Q: What does DFT (r2SCAN) give for an Ir atom dissolved interstitially in amorphous MgAl2O4 (q = 0, mean over supercells) (remark: a learned potential made the glass)?
A: The Bader charge of Ir (at the start of migration) is -0.36 e, the net spin moment (at the start of migration) is 1 μB, the distance from Ir to its nearest atom (at the start of migration) is 2.03 Å and the strain energy of the glass (at the start of migration) is 1.67 eV.

Q: What does DFT (r2SCAN) give for vacancy-mediated migration of iridium in Ni2Al3 [#164] (replacing aluminum, with an aluminum-site vacancy as its partner) (remark: in the lowest pair an atom of Ni has filled the Al vacancy and left its own site empty)?
A: The Bader charge of Ir (in the lowest state) is -2.28 e, the magnetic moment of Ir (in the lowest state) is 0 μB, the relaxation volume (in the lowest state) is -8.6 Å³, the shortest Ir-Ni distance (in the lowest state) is 2.50 Å and the shortest Ir-Al distance (in the lowest state) is 2.53 Å.

Q: What does DFT (r2SCAN) give for an Ir atom dissolved interstitially in amorphous La2O3 (charge state q = +1, lowest-energy site per supercell, averaged over supercells) (remark: a learned potential made the glass)?
A: The Bader charge of Ir is 0.36 e and the net spin moment is 0.7 μB.